MS-B86bl predicts that Sr4YTe5 (space group I4/m) has a density of states N(E) averaged over approximately E$_{F}$ ± 0.4 eV of 0.325 states/eV per atom.

HSEsol gives the (010) surface of V2Se3 (space group P-1) (13.2 Å film) (remark: not the ground state) a theoretical energy gap of 0.40 eV.

r2SCAN+SOC gives C substituting for N (next to 4 Al) in WMoAl2N4 (space group P3m1) (1 in 16) a ΔE$_{sub}$ of 4.27 eV.

HSE06 gives NaLiMn2Cl6 (space group R3) (remark: doubtful: it includes the strain energy of another functional's geometry) an enthalpy of mixing ΔH$_{mix}$ from the R$\bar{3}$ end members NaMnCl$_{3}$ and LiMnCl$_{3}$ of 4.570 meV per atom.